Ti(CH3C(CH2)CH3)F3 adsorbed on a (110)-oriented, aluminum-terminated Al3Ti substrate by rev-vdW-DF2 → r_max(Ti–F), adsorbate-internal bonds 2.05 Å
TiF4 on the Si-terminated C49-TiSi2(021) surface (a < c < b) by rev-vdW-DF2 → r_max(Ti–F), adsorbate-internal bonds 1.78 Å